Formula	Symmetry	Case	Functional	Remark	Result
3C-silicon carbide	No. 216	Ni-for-Si substitution, 3C polytype, charge +1, spin 1/2, about C3v symmetry, nucleus: Ni with 4 C at 1.92 to 1.93 Å, part of the defect and with the most spin	DD-PBE0 on HSE06 geometries	transition-metal guests' couplings missed their lab check; much of the isotropic part may be the PAW potential's error; the orbital term is left out, and may be large	isotropic ⁶¹Ni hyperfine coupling a 27.7 MHz
CH2CCH adsorbed on Rh(100)	-	-	rev-vdW-DF2	-	net Bader charge on the adsorbate -0.34 e; work function change on adsorption (one adsorbate per 1.16 nm²) -0.35 eV; highest harmonic wavenumber of the adsorbate 3082 cm-1
α-cristobalite SiO2(101) with 4.9 single silanols per nm²	-	band of the rock of CH3 bonded to O (4 modes per cell) at the reacting site after the step O-H* + SiPh(OMe)3 → O-SiPh(OMe)2* + MeOH, 1.6 nm² cell	DFT (PBEsol)	not checked against measurements; another conformer than in r2SCAN+rVV10; the product may have lower forms	infrared intensity (per cell, field normal to the surface) 40 km/mol
tungsten (W)	No. 229	yttrium impurity atoms dissolved	RPBE on r2SCAN geometries	the same calculation in r2SCAN missed its lab check on differences between solutes	equilibrium activation energy of diffusion by vacancies, from its most stable site 4.55 eV
uncovered (110) face of molybdenum	-	band of the Mo-O stretch of O bonded to C and three Mo (the higher in wavenumber of 2 such; one mode per cell) at the reacting site before the step OMe* → O* + CH3* (earlier: OMe is adsorbed alone), A_cell = 1.1 nm²	rev-vdW-DF2	-	mean length of the stretching bonds 2.134 Å
non-crystalline Si₄O₅N₂	-	reaction Si-O + H2 → Si-H + H-O of one molecule with one Si-O bond, at one Si–O–Si bridge of 91° chosen for a low-energy transition state and product, scissile bond 1.65 Å, 2 O and 2 N around the attacked Si, 2 Si around the leaving O	PBE0-D3(BJ) on r2SCAN+rVV10 geometries	not checked against measurements; a learned potential made the glass	energy of the molecule beside the bond before it reacts (relative to the free gas and the empty glass) 0.47 eV
NbI5 adsorbed on Si-terminated NbSi2(10-12) precovered with 6.5 CH3 per nm²	-	1.53 nm² cell	RPBE//rev-vdW-DF2	the same calculation in rev-vdW-DF2 missed its lab check on clean surfaces; the surface itself rearranges; includes a transfer of charge that depends on the cell, and is probably overstated; may include a further rebuilding of the surface	adsorption energy (negative if bound) -0.07 eV
shorted metal-ferroelectric-metal structure of Pca2_1 ZrO₂(111) with Re(0001) as top and bottom electrodes	-	6 cation planes thick, hcp Re strained to fit the film, abrupt single-domain model, polarization counted from cubic fluorite, planes counted from the interface that the polarization points away from	r2SCAN+rVV10	not checked against measurements	out-of-plane polar cation-anion offset in cation plane 1 0.15 Å; out-of-plane polar cation-anion offset in cation plane 2 0.17 Å; out-of-plane polar cation-anion offset in cation plane 3 0.16 Å; out-of-plane polar cation-anion offset in cation plane 4 0.16 Å; out-of-plane polar cation-anion offset in cation plane 5 0.16 Å; out-of-plane polar cation-anion offset in cation plane 6 0.14 Å
clean Cu(111) single-crystal surface	-	ordered monolayer of the phosphonic acid C2H7O3P (R-PO(OH)2 → RPO3H* + ½ H2, R = ethyl), 5.21 molecules/nm², 2 per cell	optB88-vdW on rev-vdW-DF2 geometries	this kind of calculation missed its lab check; such changes were mostly too negative; noisy by about 0.05 eV	change in work function on coating -1.06 eV
S diffusion along the coincidence interface of Ir(111) with two sheets of graphene	-	matched at 13:16 surface cells, rotated by 13.9°, graphene strained by -0.5% and -0.5%	rev-vdW-DF2	the same calculation in r2SCAN missed its lab check; an idealized interface	segregation energy from its most stable site in bulk Ir (negative if bound) -3.35 eV
P_Si in ScSi(010) (Sc-terminated, site depth 0.4 Å)	-	in the c < a < b setting	r2SCAN+rVV10 on rescaled rev-vdW-DF2 geometries	the same calculation in rev-vdW-DF2 missed its lab check on pure metals	substitution energy (P taken from gaseous PH3 minus 3/2 H2, Si returned to solid Si) -0.70 eV
decomposition of surface-bound Ir(CH₂CHCH₂)(CO)₃ to surface-bound Ir(CH₂CHCH)(CO)₃ and hydrogen adatom on Ir(100)	-	-	rev-vdW-DF2	this method puts whole depositions too far uphill	reaction energy (each species adsorbed separately) -0.47 eV
ligand exchange Mo(N(CH₃)₂)4 + SiH₂I₂ → Mo(N(CH₃)₂)3I + SiH₂IN(CH₃)₂ in the gas phase	-	-	ωB97X-D3(BJ)	-	transition-state entropy at 298 K and 1 bar (relative to the separated reactants, singlet path, step 2 of 2) -230.5 J/(mol K); zero-point contribution to the transition-state enthalpy (relative to the separated reactants, singlet path, step 2 of 2) 17.5 kJ/mol
delta-ZnCl₂ (100)	-	ligand transfer Cl* + Sn(acac)2 → acac* + SnCl(acac), which hands acac to a top Zn atom (originally bonded to 4 Cl), A = 1.82 nm² per surface cell	ωB97M-V//r2SCAN+rVV10	not checked against measurements; includes a rearrangement after desorption; the product has a lower form	desorption energy of the gaseous product 0.02 eV
monoclinic hafnia	No. 14	pair made of a Sr-for-Hf substitution and a W-for-Hf substitution, charge -1, spin 1/2, about C1 symmetry, nucleus: W with 7 O at 1.88 to 2.23 Å, part of the defect and with the most spin	r2SCAN on HSE06 geometries	-	net spin on the atom (in its Voronoi cell) 0.719 electrons
CO adsorbed on the clean adatom–rest-atom reconstructed Si(111)-(2×2) surface	-	molecular adsorption, coverage 0.65 nm⁻²	r2SCAN+rVV10	at best metastable, as a reacted form is lower in r2SCAN+rVV10	deformation energy of the surface 0.09 eV; deformation energy of the adsorbate 0.01 eV; interaction energy of the deformed adsorbate and surface -0.34 eV; nonlocal dispersion term of the adsorption energy -0.07 eV; zero-point energy change on adsorption 0.05 eV; highest harmonic wavenumber of the adsorbate 2062 cm-1